1. NiCoFe2Se8 (P2): r2SCAN+rVV10 net magnetic moment μ 0.25 Bohr magnetons per atom
2. MgMnGe (P4/nmm), transition: Néel: PBE disordered spins, mean field molecular-field Néel point from a spin-disorder calculation 503 K
3. strontium cyanate (P1): a learned potential, which relaxed it where DFT didn't volume of the structure optimised with an ML potential alone 11.97 Å^3/atom, formation energy (MLIP relaxation, no DFT) -1.295 eV/atom
4. CsLiCl₂ (P4/nmm): r2SCAN0 calculated smallest direct band-gap energy Eg,dir 7.82 eV, mass density 3.09 g/cm3, energy above the lowest-energy combination of other phases 8 meV atom⁻¹